We ran DD-PBE0 on HSE06 geometries on Si on Al's site next to a vacancy of O in α-Al2O3 in R-3c (charge 0, spin 1/2, about C1 symmetry, nucleus: Al with 5 O at 1.87 to 2.05 Å, 3.11 Å from the atom with the most spin) (remark: this charge is never the stable one; the isotropic part lacks core polarization) and found that its ²⁷Al isotropic hyperfine coupling constant is 496 MHz and its b(²⁷Al) = (A∥ − A_iso)/2 is 19.5 MHz. When Al on the N site in AlN (charge 0, spin 1, about C3v symmetry, nucleus: Al with 4 Al at 2.29 to 2.33 Å, part of the defect and with the most spin) is calculated with DD-PBE0 on HSE06 geometries (remark: the isotropic part lacks core polarization), the ²⁷Al isotropic hyperfine coupling constant is -7.54 MHz and the b(²⁷Al) = (A∥ − A_iso)/2 is -31.1 MHz.